Calculations on CuInSiTe3Se (P1, triclinic) with PET-OMAD-S (machine-learned potential) yield a min. optical phonon freq. at Γ (imag. as negative) of 53.51 cm-1.
With DFT (PBEsol), we obtain for MgCdZnTe3 (P1, triclinic) a directional harmonic mean hole mass ⟨1/m_h*⟩⁻¹ of 0.244 m₀, an arithmetic mean of the Voigt and Reuss shear moduli of 15.57 GPa, a polycrystalline Young's modulus (Hill) of 41.56 GPa, a Poisson's ratio from the Hill-averaged bulk and shear moduli of 0.335 and a longitudinal sound velocity v_l (polycrystalline) of 3.505 km/s.
Calculations on HgZn3SeTe2S (Pm) with DFT (r2SCAN) yield a formation energy per atom of -0.57 eV atom⁻¹.
Calculations on CsMgSbCl6 (P312, trigonal) with DFT (PBEsol) yield a min. optical phonon freq. at Γ (imag. as negative) of 31.13 cm-1, a mean high-frequency relative permittivity of 2.997, a zero-frequency electronic refractive index (directional average) of 1.731 and an extraordinary minus ordinary refractive index of -0.150.
Calculations on rock-salt titanium nitride (Fm-3m, cubic) (+3.6% shear deformation between [001] and [110]) with GFN1-xTB (tight binding) yield a strain-induced change in total energy of 3.822 meV per atom and a shear stress component of 3.654 GPa.
With LAK, we obtain for Ti3InB (Pm-3m, cubic) a formation energy per atom of -0.42 eV atom⁻¹.
With hybrid DFT (HSE06), we obtain for BaPdZnIn (R3m) (on the lattice of BaAuZnIn) a calculated E_g of 0.00 eV.
With DFT (PBEsol), we obtain for BaTiAs2 (P63/mmc) a formation energy per atom of -0.93 eV atom⁻¹.
Calculations on CaPdO3 (Cmcm, orthorhombic) with DFT-LDA yield a formation energy per atom of -1.93 eV atom⁻¹.
With OFR2, we obtain for zirconium monogermanide (Cmcm, orthorhombic) a density of states within about 0.2 eV of the Fermi energy of 0.355 states/eV per atom, an average electron speed at the Fermi level of 3.885 10⁵ m/s and a ΔE (vs. Fm-3m phase) of -10.40 meV per atom.
Calculations on NaLiSe (F-43m, cubic) with rSCAN yield a V/N of 22.5 Å3/atom.
With PET-OMAD-S (machine-learned potential), we obtain for ScNaTe2 (P-421m, tetragonal) a min. optical phonon freq. at Γ (imag. as negative) of -57.62 cm-1.